Computed values

Compound  Case  Functional  Remark  Result
In-Ga-O in the amorphous phase (In:Ga at. ratio 1:1)  O atom (neighbours Ga at 1.82 Å (which has 4 O), In at 2.08 Å (5 O), In at 2.15 Å (6 O)), defect-free, quenched sample 1, 1 eV broadening, energy scale calibrated to ZnO's measured peak  r²SCAN with half a core hole  not checked against measurements; a learned potential made the glass  peak absorption cross section at the oxygen K edge (1st peak out of 5) 0.91 Mb; cross section at the 2nd of 5 maxima in the O K-edge NEXAFS 0.96 Mb; O K-edge XANES intensity at the top of peak 3 of 5 (as a cross section) 0.90 Mb; O K-edge absorption cross section at the 4th of 5 peaks 0.69 Mb; O K-edge absorption cross section at the 5th of 5 peaks 0.49 Mb
amorphous InGaZnO4 of low density (5.53 g/cm³)  O atom (neighbours In at 2.06 Å (which has 6 O), In at 2.14 Å (5 O), In at 2.16 Å (6 O), In at 2.42 Å (6 O)), defect-free, quenched sample 4, 1 eV broadening, energy scale calibrated to ZnO's measured peak  r²SCAN with a full core hole  not checked against measurements; a learned potential made the glass  peak absorption cross section at the oxygen K edge (1st peak out of 4) 1.14 Mb; cross section at the 2nd of 4 maxima in the O K-edge NEXAFS 0.63 Mb; O K-edge XANES intensity at the top of peak 3 of 4 (as a cross section) 0.66 Mb; O K-edge absorption cross section at the 4th of 4 peaks 0.56 Mb
a-InGaZnO (In:Ga:Zn = 1:1:2)  O atom (neighbours Ga at 1.84 Å (which has 4 O), Zn at 2.01 Å (3 O), Zn at 2.10 Å (4 O), In at 2.21 Å (6 O); 3.74 Å from the defect) at an O vacancy (charge +2; the missing O was bonded to 3 In and 1 Zn; nearest metals In at 2.1 Å, In at 2.2 Å, Zn at 2.4 Å, In at 2.8 Å and Zn at 3.5 Å), 1 eV broadening, energy scale calibrated to ZnO's measured peak  LAK with a full core hole on r²SCAN geometries  not checked against measurements; a learned potential made the glass; includes a lasting rearrangement of the glass  peak absorption cross section at the oxygen K edge (1st peak out of 4) 1.01 Mb; cross section at the 2nd of 4 maxima in the O K-edge NEXAFS 0.84 Mb; O K-edge XANES intensity at the top of peak 3 of 4 (as a cross section) 0.38 Mb; O K-edge absorption cross section at the 4th of 4 peaks 0.33 Mb
In2O3 with an amorphous structure  O atom (neighbours In at 2.04 Å (which has 5 O), In at 2.05 Å (5 O), In at 2.14 Å (5 O)), defect-free, quenched sample 2, 1 eV broadening, energy scale calibrated to ZnO's measured peak  r²SCAN with a full core hole  not checked against measurements; a learned potential made the glass  peak absorption cross section at the oxygen K edge (1st peak out of 3) 1.05 Mb; cross section at the 2nd of 3 maxima in the O K-edge NEXAFS 0.78 Mb; O K-edge XANES intensity at the top of peak 3 of 3 (as a cross section) 0.55 Mb
a-InGaZnO (In:Ga:Zn = 4:2:3)  O atom (neighbours Zn at 2.01 Å (which has 4 O), In at 2.12 Å (5 O), In at 2.21 Å (6 O), In at 2.33 Å (6 O)), defect-free, quenched sample 1, 1 eV broadening, energy scale calibrated to ZnO's measured peak  r²SCAN with a full core hole  not checked against measurements; a learned potential made the glass  peak absorption cross section at the oxygen K edge (1st peak out of 2) 1.15 Mb; cross section at the 2nd of 2 maxima in the O K-edge NEXAFS 0.88 Mb
amorphous In-Ga-Zn oxide (In:Ga:Zn = 1:3:2)  O atom (neighbours Ga at 1.88 Å (which has 4 O), Ga at 2.02 Å (5 O), In at 2.17 Å (6 O)), defect-free, quenched sample 3, 1 eV broadening, energy scale calibrated to ZnO's measured peak  r²SCAN with a full core hole  not checked against measurements; a learned potential made the glass  peak absorption cross section at the oxygen K edge (1st peak out of 2) 1.22 Mb; cross section at the 2nd of 2 maxima in the O K-edge NEXAFS 0.78 Mb
In-Ga-O in the amorphous phase (In:Ga at. ratio 3:1)  O atom (neighbours In at 2.07 Å (which has 4 O), In at 2.15 Å (6 O), In at 2.20 Å (6 O); 2.83 Å from the defect) at an O vacancy (charge 0; the missing O was bonded to 2 In and 1 Ga; nearest metals Ga at 1.6 Å, In at 2.0 Å, In at 2.2 Å, Ga at 3.0 Å and In at 3.5 Å), 1 eV broadening, energy scale calibrated to ZnO's measured peak  r²SCAN with half a core hole  not checked against measurements; a learned potential made the glass  peak absorption cross section at the oxygen K edge (1st peak out of 4) 1.20 Mb; cross section at the 2nd of 4 maxima in the O K-edge NEXAFS 0.71 Mb; O K-edge XANES intensity at the top of peak 3 of 4 (as a cross section) 0.58 Mb; O K-edge absorption cross section at the 4th of 4 peaks 0.52 Mb
amorphous In-Ga-Zn oxide (In:Ga:Zn = 3:1:2)  O atom (neighbours In at 2.09 Å (which has 5 O), In at 2.16 Å (6 O), In at 2.19 Å (6 O); 3.59 Å from the defect) at an O vacancy (charge +2; the missing O was bonded to 2 In and 1 Ga; nearest metals Ga at 2.4 Å, In at 2.6 Å, Ga at 3.2 Å, In at 3.3 Å and Zn at 3.4 Å), 1 eV broadening, energy scale calibrated to ZnO's measured peak  LAK with a full core hole on r²SCAN geometries  not checked against measurements; a learned potential made the glass  peak absorption cross section at the oxygen K edge (1st peak out of 2) 0.97 Mb; cross section at the 2nd of 2 maxima in the O K-edge NEXAFS 0.69 Mb
amorphous In-Ga-Zn oxide (In:Ga:Zn = 4:1:1)  O atom (neighbours Zn at 1.93 Å (which has 4 O), Zn at 1.94 Å (4 O), In at 2.01 Å (5 O), Zn at 2.16 Å (5 O)), defect-free, quenched sample 1, 1 eV broadening, energy scale calibrated to ZnO's measured peak  LAK with a full core hole on r²SCAN geometries  not checked against measurements; a learned potential made the glass  peak absorption cross section at the oxygen K edge (1st peak out of 4) 0.96 Mb; cross section at the 2nd of 4 maxima in the O K-edge NEXAFS 0.73 Mb; O K-edge XANES intensity at the top of peak 3 of 4 (as a cross section) 0.68 Mb; O K-edge absorption cross section at the 4th of 4 peaks 0.48 Mb
Ga2O3 with an amorphous structure  O atom (neighbours Ga at 1.82 Å (which has 4 O), Ga at 1.88 Å (5 O), Ga at 1.97 Å (6 O)), defect-free, quenched sample 2, 1 eV broadening, energy scale calibrated to ZnO's measured peak  r²SCAN with a full core hole  not checked against measurements; a learned potential made the glass  peak absorption cross section at the oxygen K edge (1st peak out of 2) 1.43 Mb; cross section at the 2nd of 2 maxima in the O K-edge NEXAFS 0.86 Mb
amorphous In-Ga-Zn oxide (In:Ga:Zn = 2:1:1)  O atom (neighbours Ga at 1.89 Å (which has 4 O), In at 2.11 Å (6 O), Zn at 2.14 Å (4 O), In at 2.25 Å (6 O); 3.95 Å from the defect) at an O vacancy (charge +2; the missing O was bonded to 2 In, 1 Ga and 1 Zn; nearest metals Zn at 2.2 Å, Ga at 2.4 Å, In at 2.4 Å, In at 2.6 Å and Zn at 3.5 Å), 1 eV broadening, energy scale calibrated to ZnO's measured peak  r²SCAN with a full core hole  not checked against measurements; a learned potential made the glass  peak absorption cross section at the oxygen K edge (1st peak out of 4) 1.01 Mb; cross section at the 2nd of 4 maxima in the O K-edge NEXAFS 1.00 Mb; O K-edge XANES intensity at the top of peak 3 of 4 (as a cross section) 0.82 Mb; O K-edge absorption cross section at the 4th of 4 peaks 0.53 Mb
a-InGaZnO (In:Ga:Zn = 5:1:6)  O atom (neighbours Ga at 1.97 Å (which has 5 O), Zn at 2.06 Å (5 O), In at 2.11 Å (5 O), In at 2.24 Å (6 O); 2.59 Å from the defect) at an O vacancy (charge 0; the missing O was bonded to 3 In and 1 Zn; nearest metals In at 1.5 Å, Zn at 1.8 Å, In at 2.3 Å, In at 2.9 Å and Zn at 3.3 Å), 1 eV broadening, energy scale calibrated to ZnO's measured peak  r²SCAN with half a core hole  not checked against measurements; a learned potential made the glass  peak absorption cross section at the oxygen K edge (1st peak out of 2) 1.07 Mb; cross section at the 2nd of 2 maxima in the O K-edge NEXAFS 0.53 Mb
a-InGaZnO (In:Ga:Zn = 3:1:1)  O atom (neighbours Ga at 1.95 Å (which has 5 O), Zn at 2.00 Å (4 O), In at 2.10 Å (5 O), In at 2.35 Å (6 O)), defect-free, quenched sample 2, 1 eV broadening, energy scale calibrated to ZnO's measured peak  r²SCAN with a full core hole  not checked against measurements; a learned potential made the glass  peak absorption cross section at the oxygen K edge (1st peak out of 2) 1.38 Mb; cross section at the 2nd of 2 maxima in the O K-edge NEXAFS 0.73 Mb
amorphous In-Zn oxide (In:Zn = 1:3)  O atom (neighbours Zn at 1.92 Å (which has 4 O), Zn at 2.04 Å (4 O), Zn at 2.06 Å (5 O), In at 2.20 Å (5 O)), defect-free, quenched sample 3, 1 eV broadening, energy scale calibrated to ZnO's measured peak  LAK with a full core hole on r²SCAN geometries  not checked against measurements; a learned potential made the glass  peak absorption cross section at the oxygen K edge (1st peak out of 3) 1.10 Mb; cross section at the 2nd of 3 maxima in the O K-edge NEXAFS 0.49 Mb; O K-edge XANES intensity at the top of peak 3 of 3 (as a cross section) 0.48 Mb
a-InGaZnO (In:Ga:Zn = 5:1:3)  O atom (of a hydroxyl; neighbours Ga at 1.96 Å (which has 4 O), In at 2.27 Å (6 O), In at 2.30 Å (6 O); H at 1.001 Å; 1.0 Å from the defect) at interstitial H (charge +1; as a hydroxyl; nearest metals Zn at 2.4 Å, In at 2.6 Å, Ga at 2.6 Å, In at 2.8 Å and In at 3.1 Å), 1 eV broadening, energy scale calibrated to ZnO's measured peak  r²SCAN with half a core hole  not checked against measurements; a learned potential made the glass  peak absorption cross section at the oxygen K edge (1st peak out of 2) 0.89 Mb; cross section at the 2nd of 2 maxima in the O K-edge NEXAFS 1.53 Mb
amorphous In-Ga-Zn oxide (In:Ga:Zn = 1:2:1)  O atom (neighbours Ga at 1.83 Å (which has 4 O), Ga at 1.89 Å (4 O), Zn at 1.92 Å (4 O); 2.41 Å from the defect) at an O vacancy (charge 0; the missing O was bonded to 3 Ga; nearest metals Ga at 1.5 Å, Ga at 1.7 Å, Ga at 2.6 Å, Ga at 3.4 Å and Zn at 3.4 Å), 1 eV broadening, energy scale calibrated to ZnO's measured peak  r²SCAN with a full core hole  not checked against measurements; a learned potential made the glass  peak absorption cross section at the oxygen K edge (1st peak out of 2) 1.32 Mb; cross section at the 2nd of 2 maxima in the O K-edge NEXAFS 0.38 Mb
amorphous In-Ga-Zn oxide (In:Ga:Zn = 1:3:6)  O atom (neighbours Ga at 1.85 Å (which has 3 O), Zn at 1.99 Å (4 O), In at 2.17 Å (5 O); 2.41 Å from the defect) at an O vacancy (charge 0; the missing O was bonded to 1 In, 2 Ga and 1 Zn; nearest metals Ga at 1.7 Å, Ga at 1.7 Å, Zn at 1.8 Å, In at 2.7 Å and Ga at 3.2 Å), 1 eV broadening, energy scale calibrated to ZnO's measured peak  r²SCAN with half a core hole  not checked against measurements; a learned potential made the glass  peak absorption cross section at the oxygen K edge (1st peak out of 2) 1.19 Mb; cross section at the 2nd of 2 maxima in the O K-edge NEXAFS 0.63 Mb
a-InGaZnO (In:Ga:Zn = 2:1:2)  O atom (neighbours Ga at 1.84 Å (which has 4 O), Ga at 1.90 Å (5 O), Zn at 1.96 Å (5 O)), defect-free, quenched sample 3, 1 eV broadening, energy scale calibrated to ZnO's measured peak  LAK with a full core hole on r²SCAN geometries  not checked against measurements; a learned potential made the glass  peak absorption cross section at the oxygen K edge (1st peak out of 4) 1.35 Mb; cross section at the 2nd of 4 maxima in the O K-edge NEXAFS 0.91 Mb; O K-edge XANES intensity at the top of peak 3 of 4 (as a cross section) 0.52 Mb; O K-edge absorption cross section at the 4th of 4 peaks 0.45 Mb